Calculated properties

* Zr$_{3}$(AsO$_{4}$)$_{4}$(O$_{2}$)$_{2}$ (#2): r²SCAN average Zr Bader charge 2.77 e, average As Bader charge 2.92 e, average O Bader charge -1.00 e
* BaPd$_{3}$Rh$_{4}$O$_{12}$ (#204): r²SCAN spontaneous magnetization 0.11 T, Fermi-level spin polarization -71 %